Computed values

Formula; Symmetry; Case; Method; Remark; net magnetic moment μ [μB/atom]
FeRhCo2(100) surface; I-4m2; 5.4 Å thick film; HSE06; doubtful: the cells may be in different spin or electronic states, so their differences needn't come from the stated change; 2.10
Fe4GaAl5; P4/mmm; -; LDA; -; 0.00
ScZrRuFe; F-43m; (110) surface, 11.1 Å film; r2SCAN; -; 0.36
CoPd; P-6m2; (11-20) surface, 6.6 Å film; r²SCAN+rVV10; -; 1.17
CoPdNi3(010) surface; Cm; 7.6 Å thick film; r2SCAN; -; 0.92
PrZnSbO; P4/nmm; -; MS1; -; 0.51
In3TiSn2O6; C2/m; -; PBEsol; -; 0.07
EuPd3; -; (111) film, about 7 Å thick; PBEsol; -; 1.60
La3Mn2N5; Immm; (100) surface, 7.2 Å film; BEEF-vdW; not the ground state; 0.40
Ni7Cu2(11-20) surface; P-31m; 8.5 Å thick film; HSEsol; doubtful: the cells may be in different spin or electronic states, so their differences needn't come from the stated change; 0.65
Cs2LiCrBr6; P-3m1; (10-10) surface, 19.3 Å film; HSE06; -; 0.30
Cr2AgS4; C2/m; -; HSE06; -; 0.73
MnSbS2Cl(010) surface; Pnma; 7.5 Å thick film; PBEsol; not the ground state; 1.00
Ir3Co; R-3m; (11-20) surface, 5.4 Å film; PBEsol; -; 0.48
TiAu2Al; -; (110) film, about 9 Å thick, with Ga for the outermost Al; r2SCAN; -; 0.30
Co3Ag2Al(100) surface; C2/m; 4.1 Å thick film; PBEsol+SOC; -; 0.81
Ba2SrMnSO5; I4mm; -; PBEsol; -; 0.10
WTi2VO8(100) surface; Cmmm; 9.8 Å thick film; optPBE-vdW; not the ground state; 0.24
Mg4FeRh5; P4/mmm; (101) surface, 6.0 Å film; HSE06; -; 0.66
Sr3HfFe2O9; P-3m1; -; PBEsol; -; 0.41
FeRuPd6Ni4; C2/m; -; PBEsol; doubtful: it relaxed to a cell whose proportions differ from the given one's by over 8%; 0.73
Pt5Ni4(110) surface; I4/mmm; 22.7 Å thick film; PBEsol; -; 0.49
LiBa2RuO6; Fm-3m; (110) surface, 11.3 Å film; PBEsol; -; 0.07
FeIrPt6; I4/mmm; (100) surface, 7.7 Å film; HISS; -; 0.77